Computed values

At the ωB97M-V//r2SCAN+rVV10 with a CCSD(T) cluster correction level, the reaction OH* + EtOH → OEt* + H2O (EtOH = ethanol) on methylated a-SiO2 (SiOCH model) with 2.8 Si-CH3 and 1.4 OH per nm² (1.45 nm² cell) (remark: r2SCAN+rVV10 missed its lab check on barriers; one patch of a glass that a learned potential made; the slab may have a lower form) shows an E_TS relative to the separated reactants of 0.63 eV.

According to r2SCAN+rVV10, the reaction Hf(NMe2)4 → Hf(NMe2)3* + NMe2* (Hf(NMe2)4 = tetrakis(dimethylamido)hafnium) at a full inhibitor layer of (dimethylamino)trimethylsilane (bound by SiMe3(NMe2) → SiC5H14N* + ½ H2; 2.0 per nm²) on pristine W(110) (1.48 nm² cell) (remark: not checked against measurements; an unconfirmed saddle; other bonds change too; the inhibitors move aside, over an unknown barrier) has an E_TS relative to the separated reactants of 0.87 eV, an activation energy from the adsorbed state of 1.57 eV and a transition-state energy difference between the inhibited and uninhibited surfaces (inhibited − uninhibited, each at its best site) of 4.46 eV.

According to HSE06-D3(BJ)//r2SCAN+rVV10, the reaction [C5H7O2]* + MoO2Br2 → Br* + [C5H7O2]MoO2Br at a full inhibitor layer of acetylacetone (enol) (bound by Hacac + NH2* → C5H7O2* + NH3; 3.4 per nm²), less one molecule per cell, on amorphous Si3N4 with surface densities of 4.3 NH2 and 4.3 NH per nm² (1.16 nm² cell) (remark: not checked against measurements; its edge-sharing tetrahedra may be unusually reactive; one patch of a glass that a learned potential made; the slab has a lower form) has an E_TS relative to the separated reactants of 1.69 eV, an activation energy from the adsorbed state of 2.67 eV, an E(adsorbed products) − E(separated reactants) of 0.24 eV and an energy of the separated products relative to the separated reactants of 0.17 eV.

According to RPBE//r2SCAN+rVV10, the reaction Ru(tmm)(CO)3 → Ru(tmm)(CO)2* + CO* (Ru(tmm)(CO)3 = tricarbonyl(trimethylenemethane)ruthenium) on pristine Ru(0001) (1.01 nm² cell) (remark: r2SCAN+rVV10 missed its lab check on barriers; an unconfirmed saddle) has an E_TS relative to the separated reactants of -1.02 eV.

According to r2SCAN+rVV10, the reaction MoCp2H2 → MoH2(C5H5)* + C5H5* (MoCp2H2 = bis(cyclopentadienyl)dihydridomolybdenum) at a full inhibitor layer of acetic acid (bound by AcOH → C2H3O2* + ½ H2; 5.6 per nm²) on bare TiN(100) slab (1.78 nm² cell) (remark: not checked against measurements; from a constrained structure, not a true saddle) has an E_TS relative to the separated reactants of 4.31 eV, an activation energy from the adsorbed state of 4.86 eV and a transition-state energy difference between the inhibited and uninhibited surfaces (inhibited − uninhibited, each at its best site) of 6.38 eV.

At the r2SCAN+rVV10 level, the reaction [C5H7O2]* + Mo(MeCp)(CO)2(NO) → [C5H7O2]Mo(MeCp)(CO)(NO)* + CO (Mo(MeCp)(CO)2(NO) = dicarbonyl(methylcyclopentadienyl)(nitrosyl)molybdenum) at a full inhibitor layer of acetylacetone (enol) (bound by Hacac + OH* → C5H7O2* + H2O; 3.6 per nm²) on amorphous Al2O3 surface bearing 7.2 OH groups per nm² (1.11 nm² cell) (remark: not checked against measurements; an unconfirmed saddle; one patch of a glass that a learned potential made; the slab has a lower form) shows an E_TS relative to the separated reactants of 1.07 eV and an activation energy from the adsorbed state of 1.71 eV.

At the ωB97M-V//r2SCAN+rVV10 level, the reaction O-H* + HfCp2Me2 → O-Hf(C5H5)Me2* + CpH (HfCp2Me2 = bis(cyclopentadienyl)dimethylhafnium) at a full inhibitor layer of acetic acid (bound by AcOH + OH* → C2H3O2* + H2O; 6.7 per nm²), less one molecule per cell, on amorphous HfO2 surface bearing 6.7 OH groups per nm² (1.19 nm² cell) (remark: not checked against measurements; a surface atom is drawn up, over an unknown barrier; from a constrained structure, not a true saddle; one patch of a glass that a learned potential made) shows an E_TS relative to the separated reactants of 1.69 eV, an activation energy from the adsorbed state of 2.55 eV and a transition-state energy difference between the inhibited and uninhibited surfaces (inhibited − uninhibited, each at its best site) of 1.64 eV.